DFT results

Sr4CaO5 in I4/m, Cu substituting for Ca, 1 in 4 / r2SCAN+D3(BJ)-ATM / substitutional energy: 6.2 eV
chalcopyrite AgInS2 in I-42d, Na substituting for In, 1 in 8 / mBEEF (remark: doubtful: it includes the strain energy of another functional's geometry) / substitutional energy: 1.4 eV
TiMo3Se3Te5 in P1, S(Se) defect (next to 1 Mo and 2 Ti), 1 in 6 / vdW-DF-cx (remark: doubtful: it includes the strain energy of another functional's geometry) / substitutional energy: -0.7 eV
Fe2Rh6B in Fm-3m, Ga(B) defect, 1 in 4 / DFT-PBEsol / substitutional energy: 4.8 eV